First-principles data

AgIn5S8 (space group F-43m), +1% biaxial strain in the (001) plane
functional: PW91
energy relative to the unstrained cell: 0.639 meV/atom
mean in-plane stress, positive in tension: 0.426 GPa

cubic TiBaO3 (space group Pm-3m), +2.25% shear deformation between [110] and [001]
functional: PBE+U
energy relative to the unstrained cell: 2.462 meV/atom
shear stress: 2.630 GPa